{"compound": "monoclinic ZrSnSSe3", "space_group": "Pm", "system": "two-dimensional crystal, number of layers: 2", "method": "HSE06+D3", "mean nearest-neighbour distance [Å]": 2.614, "thickness excluding van der Waals radii [Å]": 9.573, "average interlayer distance d [Å]": 6.355}